Computed values

r2SCAN on PBEsol geometries predicts that Ru on Ta's site at the 1/2⟨111⟩ screw dislocation in Ta [Im-3m] (Burgers vector 1/2⟨111⟩, line along ⟨111⟩, one defect per 8.5 Å of line) (remark: this method missed its lab check; only the best place tried, as it's hardly bound or is repelled) has a binding energy to the dislocation (positive = attractive) of -0.03 eV.
r2SCAN predicts that a Ga atom (bonded to 4 O; 3.65 Å from the defect) at an O vacancy (charge +2; the missing O was bonded to 3 Ga; nearest metals Ga at 2.1 Å, Ga at 2.6 Å, Ga at 2.7 Å, Ga at 3.1 Å and Ga at 3.4 Å) in In-Ga-O in the amorphous phase (In:Ga at. ratio 1:5) (remark: not checked against measurements; a learned potential made the glass; includes a lasting rearrangement of the glass; without the cell's charged background, about 0.2 eV higher per unit of positive charge; with the core hole its sign may differ) has a ΔEB(Ga 1s, initial state) with respect to the pristine-film Ga average of -0.05 eV and an initial-state gallium 1s core-electron binding energy minus that of the same atom without the defect of 0.02 eV.
RPBE ΔSCF on r2SCAN+rVV10 geometries gives a Cl atom (bonded to 3 Ir of the surface) of reacted WOCl4 (split into Cl3OW (on Ir) and Cl (on Ir)) on adsorbate-free Ir(111) (at a coverage of 0.98/nm²) (remark: not checked against measurements; other products may be lower) a Cl 2p3/2 binding energy plus the adsorbate-free surface's work function minus the 2p3/2 binding energy of Cl bonded to W in gaseous WOCl4 of -1.75 eV.
ωB97M-V//ωB97X-D3(BJ) gives gaseous GeCl2(PH3) (name: dichloro(phosphine)germanium) (remark: not checked against measurements) a vertical IP of 9.26 eV, an IP_ad of 8.66 eV, an adiabatic electron affinity (anion is a weakly bound complex of fragments) of 1.25 eV and a vertical detachment energy of the anion (weakly bound fragments) of 1.77 eV.
rev-vdW-DF2 gives Si-terminated C54-TiSi2(111) with one Ti atom 1.8 Å below the surface replaced by N (unit cell with a < b < c, N leaves the site during geometry optimization) (remark: this method missed its lab check on pure metals; the clean surface is partly reconstructed; metastable, as the impurity lies over 1 eV lower away from the site) a reaction energy of N-for-Ti substitution by NH3 gas, with 3/2 H2(g) and solid Ti as by-products of 4.22 eV and an E_segr from a like site at 4.7 Å depth to this site (negative if exothermic) of -0.03 eV.
HSE06 ΔSCF on r2SCAN+rVV10 geometries predicts that a C atom (in CH3AlCl; bonded to 3 H and Al) of reacted AlMe2Cl (split into CH3AlClF (with F from the slab, on F) and CH3 (on Si)) on Si(100)-(2×1), with one F on each dimer atom (coverage 0.85 per nm²) (remark: not checked against measurements; other products may be lower) has a C 1s XPS chemical shift vs. gas-phase Al(CH3)2Cl (its C bonded to 3 H and Al) of -0.11 eV.
harmonic transition-state theory on r2SCAN+rVV10//rev-vdW-DF2 predicts that the reaction cyclo[C(CH2CH3)(SiH)CHCHCHCH]* → (EtCp)* + SiH* on Si-terminated NiSi2(111) (remark: the same calculation in rev-vdW-DF2 missed its lab check on barriers; no saddle, as the path falls straight to the products) has a log10 kf(200 °C) in s⁻¹ of 7.8, a log10 kf(300 °C) in s⁻¹ of 8.9, a log10 kf(400 °C) in s⁻¹ of 9.6 and a lg(k_rev/s⁻¹) at 300 °C, site-normalised, unit coverages of 8.9.
PBEsol ΔSCF on r2SCAN+rVV10 geometries predicts that an F atom (in F3Si; bonded to Si; one of 3 alike) of reacted SiF4 (split into F3Si (on N) and F (on Si)) on amorphous Si3N4 with 4.3 NH2 and 4.3 NH per nm² (coverage 0.86 per nm²) (remark: not checked against measurements; one small patch, and a learned potential made the glass; the surface is metastable, as it has a lower form; other products may be lower) has a ΔBE(F 1s) vs. F bonded to Si in SiF4(g) of -3.41 eV.
r2SCAN predicts that the nearest metal to an H on metal at an O vacancy holding one H (charge -1; with two electrons trapped on metals) in a-InGaZnO (In:Ga:Zn = 3:1:2) (remark: such values missed their lab check; a learned potential made the glass; some sites may ionize in a larger cell; most sites are probably less stable than at charge +1) has an average absolute value of e²qQ/h (C_Q) for ⁶⁷Zn at 4 such sites occupied by zinc of 18.9 MHz, a ⁶⁷Zn C_Q magnitude (min of 4 Zn sites) of 14.9 MHz, a maximum magnitude of the ⁶⁷Zn quadrupolar coupling constant C_Q over 4 sites where that atom is Zn of 21.6 MHz and a site-to-site variation in the absolute ⁶⁷Zn quadrupole coupling constant C_Q (1σ, 4 zinc sites) of 2.9 MHz.
scalar-relativistic r2SCAN gives an isolated system of one neutral chromium atom and one neutral barium atom (lowest state identified, atoms colliding head-on, vs. initial relative kinetic energy) (remark: not checked against measurements) an apsis of the collision at 1 eV of 2.151 angstrom, an apsis of the collision at 3 eV of 1.919 angstrom, an apsis of the collision at 10 eV of 1.642 angstrom, an apsis of the collision at 30 eV of 1.389 angstrom, an apsis of the collision at 100 eV of 1.105 angstrom and an apsis of the collision at 300 eV of 0.863 angstrom.
LC-ωPBE-D3(BJ)/SMD//B3LYP-D4 gives the aqueous oxidation of the Si-Si bond of SiH2(SiH3)-SiH3 (a cluster model of silicon) by H2O2 with F⁻ (microsolvated by 3 additional waters, 1 M etchant with its components preassociated, oxidation via a stepwise route) (remark: this method missed its lab check) a reactant-complex free energy at 25 °C, referenced to the free reactants of 22.1 kJ mol⁻¹, a Gibbs free energy of the first transition state (Si-O bond formation and 2 H transfers) relative to the separated reactants at 25 °C of 81.2 kJ mol⁻¹, a ΔG of the pre-cleavage intermediate measured from the separated reactants at 25 °C of 81.3 kJ mol⁻¹, a G(TS2) − G(separated reactants) at 25 °C (TS2: Si–O formation, Si–Si and O–O cleavage, 4 H transfers) of 129.8 kJ mol⁻¹ and a G_rel of the product complex (25 °C, reference: infinitely separated reactants) of -464.0 kJ mol⁻¹.
r2SCAN with a full core hole predicts that an O atom (of a hydroxyl; neighbours In at 2.22 Å (which has 6 O), In at 2.25 Å (6 O), Zn at 2.32 Å (5 O); H at 0.976 Å; 0.98 Å from the defect) at interstitial H (charge +1; as a hydroxyl; nearest metals Zn at 2.3 Å, In at 2.7 Å, In at 2.7 Å, In at 2.8 Å and Zn at 3.0 Å) in amorphous InGaZnO4 generated with a cooling rate of 3 K/ps (remark: such values missed their lab check; a learned potential made the glass) has an O K-edge onset energy relative to that of the same atom in the defect-free cell of 1.81 eV and a ΔE_centroid (O K-edge XAS, relative to the same atom without the defect) of 0.56 eV.